First-principles data

PBEsol run on ZrTiNb2N4 (space group P3m1, #156), substitutional O impurity at the N site (O_{N}) (next to 3 Nb and 3 Ti), 1 in 16 finished: density of states within about 0.4 eV of the Fermi level = 0.309 states/eV per atom
PBEsol run on ordered MnP0.25Sb0.75 (space group Pm, #6) finished: density of states within about 0.4 eV of the Fermi level = 0.677 states/eV per atom, spin polarisation near the Fermi level = -34.69 %, largest spin moment on one atom = 2.216 μB
GFN1-xTB (tight binding) run on WSi4C5 (space group P3m1, #156), substitutional Ga impurity at the Si site (Ga_{Si}) (site 2 of 4), 1 in 16 finished: density of states within about 0.4 eV of the Fermi level = 0.215 states/eV per atom
r2SCAN run on Ta5BGe3 (space group P6_3/mcm, #193), neutral C at an interstitial site (C_{i}), 36-atom cell finished: density of states within about 0.4 eV of the Fermi level = 0.386 states/eV per atom
r²SCAN+SOC run on CaCu2O3 (space group Pmmn), Nb substituting for Ca, 1 in 8 finished: density of states within about 0.4 eV of the Fermi level = 0.336 states/eV per atom
rMS-RPBEl run on ThCr2Si2-type LaCo2Si2 (space group I4/mmm, #139), neutral Si antisite on the Co site (Si_{Co}), 25-atom cell finished: density of states within about 0.4 eV of the Fermi level = 0.615 states/eV per atom
LDA run on La2Ni3MnSi4 (space group P-4m2) finished: density of states within about 0.4 eV of the Fermi level = 0.631 states/eV per atom, spin polarisation near the Fermi level = -0.63 %, largest spin moment on one atom = 2.290 μB
PBEsol run on Ba2Pt3AgSn4 (space group P-4m2, #115) finished: density of states within about 0.4 eV of the Fermi level = 0.487 states/eV per atom
r²SCAN+D3(BJ)-ATM run on Ti3AuH3 (space group Pm-3n, #223), substitutional Mo impurity at the Ti site (Mo_{Ti}), 1 in 12 finished: density of states within about 0.4 eV of the Fermi level = 0.512 states/eV per atom
r²SCAN+SOC run on SrPtAl6 (space group P4/mmm, #123), substitutional Ag impurity at the Pt site (Ag_{Pt}), 1 in 4 finished: density of states within about 0.4 eV of the Fermi level = 0.266 states/eV per atom
BLYP run on HfTi3C2N2 (space group P4/mmm, #123) finished: density of states within about 0.4 eV of the Fermi level = 0.332 states/eV per atom
r2SCAN run on ZrPd14Bi (space group P4/mmm), neutral Bi-on-Pd antisite (site 2 of 5), 32-atom cell finished: density of states within about 0.4 eV of the Fermi level = 0.746 states/eV per atom
PBEsol run on Mg6InAl (space group P4/mmm), Mn substituting for Mg (next to 4 In and 8 Mg), 1 in 24 finished: density of states within about 0.4 eV of the Fermi level = 0.436 states/eV per atom, spin polarisation near the Fermi level = -6.03 %, largest spin moment on one atom = 3.683 μB
PBEsol run on Ni3Cu2Ga (space group Cmmm, #65) finished: density of states within about 0.4 eV of the Fermi level = 0.713 states/eV per atom
HSE06 run on Ti4VC2N3 (space group R3m, #160), substitutional Pb impurity at the Ti site (Pb_{Ti}) (site 1 of 4), 1 in 16 finished: density of states within about 0.4 eV of the Fermi level = 0.276 states/eV per atom
HISS run on Sr2ZnGa2 (space group C2/m, #12), neutral Zn antisite on the Ga site (Zn_{Ga}) (4-fold site), 30-atom cell finished: density of states within about 0.4 eV of the Fermi level = 0.472 states/eV per atom